DFT results

Nb in Im3̄m, #229, free-standing 1.54 nm diameter [110] nanowire, 48 atoms per repeat | RPBE on rescaled r²SCAN geometries (remark: functionals differ widely on its moments; its moments gain little, and may vanish with more k-points) | maximum magnetic moment per atomic site: 0.00 μ_B
OsAl in Pm3̄m, #221, free-standing 0.59 nm diameter [100] nanowire, 6 atoms per repeat, as Al3Os3 | RPBE on rescaled r²SCAN geometries (remark: its moments gain little, and may vanish with more k-points) | maximum magnetic moment per atomic site: 0.58 μ_B | lowest site magnetic moment (largest moment taken as positive): 0.00 μ_B | net magnetic moment per 6-atom cell (sum of atomic moments): 1.18 μ_B
Ru in P63/mmc, cleavage through a sheet of Mn on Ru sites in the (0001) plane, 3.95 Mn per nm² or 1 per 4 primitive cells of the plane, neutral cell, cut between atomic planes 2.13 Å apart | r2SCAN (remark: r2SCAN probably overstates the clean faces' magnetism) | maximum atomic moment m_max at a rigid cleavage opening of 0.25 Å: 3.34 μ_B | maximum atomic moment m_max at a rigid cleavage opening of 0.45 Å: 3.46 μ_B | maximum atomic moment m_max at a rigid cleavage opening of 0.56 Å: 3.50 μ_B | maximum atomic moment m_max at a rigid cleavage opening of 0.65 Å: 3.53 μ_B | maximum atomic moment m_max at a rigid cleavage opening of 0.9 Å: 3.58 μ_B | maximum atomic moment m_max at a rigid cleavage opening of 1.4 Å: 3.64 μ_B
WC in P-6m2, free-standing 0.43 nm diameter [0001] nanowire, 4 atoms per repeat, as W2C2 | PBEsol on rescaled r²SCAN geometries (remark: partly reconstructed from the ideal cut; a lower magnetic state may have been missed; another spin state competes) | maximum magnetic moment per atomic site: 1.01 μ_B | lowest site magnetic moment (largest moment taken as positive): -0.74 μ_B | net magnetic moment per 4-atom cell (sum of atomic moments): 0.56 μ_B
Mo₃Si in Pm3̄n, #223, free-standing 0.59 nm diameter [111] nanowire, 16 atoms per repeat, as Mo12Si4 | r2SCAN (remark: magnetic here, unlike the bulk, perhaps spuriously; functionals differ widely on its moments) | maximum magnetic moment per atomic site: 0.34 μ_B | lowest site magnetic moment (largest moment taken as positive): -0.27 μ_B | net magnetic moment per 16-atom cell (sum of atomic moments): 0.03 μ_B
Nb₃Al in Pm3̄n, #223, free-standing 0.63 nm diameter [111] nanowire, 16 atoms per repeat, as Al4Nb12 | r2SCAN (remark: partly reconstructed from the ideal cut; magnetic here, unlike the bulk, perhaps spuriously; functionals differ widely on its moments; its moments gain little, and may vanish with more k-points) | maximum magnetic moment per atomic site: 0.29 μ_B | lowest site magnetic moment (largest moment taken as positive): -0.20 μ_B | net magnetic moment per 16-atom cell (sum of atomic moments): 0.04 μ_B
Co in P63/mmc, cleavage through a sheet of Ta on Co sites in the (0001) plane, 4.78 Ta per nm² or 1 per 4 primitive cells of the plane, neutral cell, cut between atomic planes 1.98 Å apart | PBEsol | maximum atomic moment m_max at a rigid cleavage opening of 2.2 Å: 1.80 μ_B | largest magnetic moment on any atom after complete rigid separation: 1.79 μ_B